Crystal; Symmetry; Method; Remark; Energy relative to the C2/m structure [meV/atom]
tetrataenite (NiFe); -; LDA; doubtful: it includes the strain energy of another functional's geometry; -55.54
SnSi2; No. 191; MACE-MPA-0 (machine-learned potential); -; 296.7
LiCuO2; No. 156; LDA (VWN); doubtful: it includes the strain energy of another functional's geometry; 152.2
anatase-type zirconia; -; rigid-ion Morse (force field); -; -102.1
alumotantite (aluminum tantalate); -; MACE-MPA-0 (machine-learned potential); -; 12.79
ordered Mg0.5Zn0.5O; No. 166; PBEsol; -; 3.51
ilmenite-type LiNbO3; R-3; MACE-MPA-0 (machine-learned potential); -; -31.80
α-gallium oxide; No. 167; r2SCAN+D4; -; 10.09